DFT results

1. a-In-Ga-O (cation ratio In:Ga = 3:1), O atom (bonded to 3 In and 1 Ga; 3.22 Å from the defect) at an O vacancy (charge +2; the missing O was bonded to 3 In and 1 Ga; nearest metals In at 2.1 Å, Ga at 2.4 Å, In at 2.5 Å, In at 2.7 Å and Ga at 3.3 Å): HSE06 on r2SCAN geometries (remark: such values missed their lab check; a learned potential made the glass) ¹⁷O QCC (C_Q) -1.57 MHz
2. amorphous phase of In-Ga-Zn-O with 1:4:1 cation stoichiometry, O atom (bonded to 1 In and 2 Ga at 1.83 to 2.18 Å), non-defective cell, melt-quench realization 6: LAK on r2SCAN geometries (remark: such values missed their lab check; a learned potential made the glass) ¹⁷O QCC (C_Q) -4.62 MHz
3. amorphous phase of In-Ga-Zn-O with 3:1:1 cation stoichiometry, O atom (bonded to 4 In at 2.13 to 2.31 Å), non-defective cell, melt-quench realization 8: r2SCAN with semicore states (remark: such values missed their lab check; a learned potential made the glass) ¹⁷O QCC (C_Q) -2.98 MHz
4. amorphous Ga2O3, O atom (bonded to 3 Ga; 3.62 Å from the defect) at interstitial H (charge +1; as a hydroxyl; nearest metals Ga at 2.4 Å, Ga at 2.4 Å, Ga at 2.5 Å, Ga at 2.5 Å and Ga at 2.6 Å): HSE06 on r2SCAN geometries (remark: such values missed their lab check; a learned potential made the glass) ¹⁷O QCC (C_Q) 5.70 MHz
5. amorphous In-Ga-Zn oxide (In:Ga:Zn = 1:3:6), O atom (bonded to 1 Ga and 2 Zn; 3.63 Å from the defect) at interstitial H (charge +1; as a hydroxyl; nearest metals Ga at 2.2 Å, Zn at 2.3 Å, Zn at 2.3 Å, Zn at 2.7 Å and Zn at 2.8 Å): LAK on r2SCAN geometries (remark: such values missed their lab check; a learned potential made the glass; includes a lasting rearrangement of the glass) ¹⁷O QCC (C_Q) 5.16 MHz
6. a-In-Zn-O (cation ratio In:Zn = 5:1), O atom (bonded to 4 In; 2.87 Å from the defect) at an O vacancy with one H 3.4 Å away (charge -1; as H on metal; the missing O was bonded to 3 In and 1 Zn; the metals nearest to the vacant site are In at 1.7 Å, In at 2.0 Å, In at 2.4 Å, In at 2.5 Å and Zn at 3.7 Å): HSE06 on r2SCAN geometries (remark: such values missed their lab check; a learned potential made the glass; the structure isn't a minimum in HSE06; it may ionize in a larger cell; metals trap two of the electrons, and in HSE06 such forms are almost never as stable as charge +1) ¹⁷O QCC (C_Q) -3.54 MHz
7. amorphous Ga-Zn oxide (Ga:Zn = 2:1), O atom (bonded to 1 Ga and 2 Zn at 1.81 to 2.04 Å), defect-free, quenched sample 7: r2SCAN with semicore states (remark: such values missed their lab check; a learned potential made the glass; the sign means little, as η is near 1) ¹⁷O QCC (C_Q) 3.40 MHz
8. a-Ga-Zn-O (cation ratio Ga:Zn = 5:1), O atom (bonded to 3 Ga; to 2 Ga and 1 Zn without the defect; 2.29 Å from the defect) at an O vacancy holding two H (charge +2; as one H on metal and a hydroxyl; the missing O was bonded to 3 Ga; nearest metals Ga at 1.9 Å, Ga at 2.0 Å, Ga at 2.1 Å, Zn at 3.0 Å and Ga at 3.1 Å): r2SCAN (remark: such values missed their lab check; a learned potential made the glass) ¹⁷O QCC (C_Q) 7.24 MHz, electric field gradient asymmetry parameter 0.16
9. a-In-Zn-O (cation ratio In:Zn = 1:2), O atom (bonded to 1 In and 3 Zn; 3.16 Å from the defect) at an O vacancy holding one H (charge -1; as H on metal; the missing O was bonded to 4 Zn; nearest metals Zn at 1.6 Å, Zn at 1.6 Å, Zn at 1.8 Å, Zn at 2.1 Å and Zn at 3.3 Å): r2SCAN (remark: such values missed their lab check; a learned potential made the glass; it may ionize in a larger cell; metals trap two of the electrons, and in HSE06 such forms are almost never as stable as charge +1) ¹⁷O QCC (C_Q) -1.64 MHz, electric field gradient asymmetry parameter 0.80
10. amorphous In2O3, O atom (bonded to 4 In; 2.49 Å from the defect) at interstitial H (charge -1; as a hydroxyl; nearest metals In at 2.5 Å, In at 2.6 Å, In at 2.7 Å, In at 2.9 Å and In at 3.0 Å): LAK on r2SCAN geometries (remark: such values missed their lab check; a learned potential made the glass; it may ionize in a larger cell; metals trap two of the electrons, and in HSE06 such forms are almost never as stable as charge +1) ¹⁷O QCC (C_Q) 2.24 MHz
11. a-Ga-Zn-O (cation ratio Ga:Zn = 1:2), O atom (bonded to 2 Ga and 1 Zn; 3.74 Å from the defect) at interstitial H (charge -1; as a hydroxyl; nearest metals Zn at 2.5 Å, Ga at 2.5 Å, Zn at 2.6 Å, Ga at 2.7 Å and Zn at 2.8 Å): LAK on r2SCAN geometries (remark: such values missed their lab check; a learned potential made the glass; it may ionize in a larger cell; metals trap two of the electrons, and in HSE06 such forms are almost never as stable as charge +1) ¹⁷O QCC (C_Q) 5.37 MHz
12. amorphous phase of In-Ga-Zn-O with 1:1:4 cation stoichiometry, O atom (bonded to 1 Ga and 3 Zn; 2.79 Å from the defect) at an O vacancy with one H 4.2 Å away (charge -1; as H on metal; the missing O was bonded to 1 In and 3 Zn; the metals nearest to the vacant site are Ga at 1.5 Å, In at 1.8 Å, Zn at 2.5 Å, Zn at 2.6 Å and Zn at 3.3 Å): LAK on r2SCAN geometries (remark: such values missed their lab check; a learned potential made the glass; metals trap two of the electrons, and in HSE06 such forms are almost never as stable as charge +1) ¹⁷O QCC (C_Q) 2.56 MHz
13. a-In-Zn-O (cation ratio In:Zn = 2:1), O atom (bonded to 3 In; 3.03 Å from the defect) at an O vacancy holding one H (charge +1; as H on metal; the missing O was bonded to 3 In and 1 Zn; nearest metals In at 2.1 Å, Zn at 2.4 Å, In at 2.6 Å, In at 2.7 Å and In at 3.0 Å): LAK on r2SCAN geometries (remark: such values missed their lab check; a learned potential made the glass; includes a lasting rearrangement of the glass) ¹⁷O QCC (C_Q) 5.11 MHz
14. a-In-Ga-O (cation ratio In:Ga = 2:1), O atom (bonded to 4 In at 2.08 to 2.22 Å), non-defective cell, melt-quench realization 6: r2SCAN with semicore states (remark: such values missed their lab check; a learned potential made the glass; the sign means little, as η is near 1) ¹⁷O QCC (C_Q) -1.80 MHz
15. amorphous In-Zn oxide (In:Zn = 1:1), O atom (bonded to 3 In and 1 Zn at 2.00 to 2.31 Å), defect-free, quenched sample 7: LAK on r2SCAN geometries (remark: such values missed their lab check; a learned potential made the glass) ¹⁷O QCC (C_Q) 2.75 MHz
16. a-In-Ga-O (cation ratio In:Ga = 1:5), O atom (bonded to 3 Ga at 1.84 to 1.95 Å) (the lower in coupling of 2 such), non-defective cell, melt-quench realization 7: r2SCAN with semicore states (remark: such values missed their lab check; a learned potential made the glass) ¹⁷O QCC (C_Q) 5.16 MHz
17. amorphous Ga-Zn oxide (Ga:Zn = 1:5), O atom (bonded to 4 Zn; 3.08 Å from the defect) at interstitial H (charge -1; as H on metal; nearest metals Zn at 1.7 Å, Zn at 1.8 Å, Zn at 2.9 Å, Zn at 3.0 Å and Ga at 3.1 Å): r2SCAN (remark: such values missed their lab check; a learned potential made the glass; usually not the lowest form at this charge) ¹⁷O QCC (C_Q) 2.54 MHz, electric field gradient asymmetry parameter 0.70
18. amorphous phase of In-Ga-Zn-O with 1:2:1 cation stoichiometry, O atom (bonded to 2 Ga and 2 Zn at 1.86 to 2.17 Å), non-defective cell, melt-quench realization 7: r2SCAN with semicore states (remark: such values missed their lab check; a learned potential made the glass; the sign means little, as η is near 1) ¹⁷O QCC (C_Q) 1.06 MHz
19. amorphous In-Ga-Zn oxide (In:Ga:Zn = 2:1:1), O atom (bonded to 3 In; 2.81 Å from the defect) at an O vacancy holding one H (charge +1; as H on metal; the missing O was bonded to 3 In and 1 Zn; nearest metals In at 2.0 Å, Zn at 2.0 Å, In at 2.3 Å, In at 2.4 Å and Ga at 3.2 Å): HSE06 on r2SCAN geometries (remark: such values missed their lab check; a learned potential made the glass) ¹⁷O QCC (C_Q) 5.38 MHz
20. a-In-Ga-O (cation ratio In:Ga = 1:2), O atom (bonded to 2 In and 1 Ga; 2.65 Å from the defect) at an O vacancy holding two H (charge +2; as one H on metal and a hydroxyl; the missing O was bonded to 1 In and 2 Ga; nearest metals Ga at 1.9 Å, In at 2.2 Å, Ga at 2.5 Å, Ga at 2.8 Å and Ga at 3.6 Å): HSE06 on r2SCAN geometries (remark: such values missed their lab check; a learned potential made the glass) ¹⁷O QCC (C_Q) 4.91 MHz
21. amorphous phase of In-Ga-Zn-O with 3:2:1 cation stoichiometry, O atom (bonded to 3 In and 1 Ga; 2.60 Å from the defect) at interstitial H (charge -1; as H on metal; nearest metals In at 1.8 Å, In at 1.9 Å, In at 2.7 Å, In at 3.0 Å and Zn at 3.2 Å): LAK on r2SCAN geometries (remark: such values missed their lab check; a learned potential made the glass; usually not the lowest form at this charge) ¹⁷O QCC (C_Q) 4.27 MHz
22. amorphous phase of In-Ga-Zn-O with 4:1:1 cation stoichiometry, O atom (bonded to 1 In, 1 Ga and 1 Zn; to 2 In, 1 Ga and 1 Zn without the defect; 1.89 Å from the defect) at interstitial H (charge -1; as a hydroxyl; nearest metals In at 2.4 Å, Ga at 2.5 Å, In at 2.5 Å, In at 2.6 Å and Zn at 2.7 Å): r2SCAN (remark: such values missed their lab check; a learned potential made the glass; it may ionize in a larger cell; metals trap two of the electrons, and in HSE06 such forms are almost never as stable as charge +1; includes a lasting rearrangement of the glass) ¹⁷O QCC (C_Q) 4.48 MHz, electric field gradient asymmetry parameter 0.78
23. amorphous In-Ga-Zn oxide (In:Ga:Zn = 2:1:3), O atom (bonded to 2 In and 2 Zn; 2.98 Å from the defect) at an O vacancy (charge 0; the missing O was bonded to 2 In and 1 Zn; nearest metals In at 2.0 Å, Zn at 2.3 Å, In at 2.6 Å, Zn at 2.6 Å and In at 3.0 Å): LAK on r2SCAN geometries (remark: such values missed their lab check; a learned potential made the glass; it may ionize in a larger cell) ¹⁷O QCC (C_Q) 3.24 MHz
24. amorphous InGaZnO4 (cooled at 3 K/ps), O atom (bonded to 1 In, 1 Ga and 2 Zn; 2.54 Å from the defect) at an O vacancy (charge +2; the missing O was bonded to 2 Ga and 2 Zn; nearest metals Ga at 2.1 Å, Zn at 2.2 Å, Zn at 2.3 Å, Ga at 2.4 Å and In at 3.4 Å): r2SCAN (remark: such values missed their lab check; a learned potential made the glass) ¹⁷O QCC (C_Q) 0.84 MHz, electric field gradient asymmetry parameter 0.60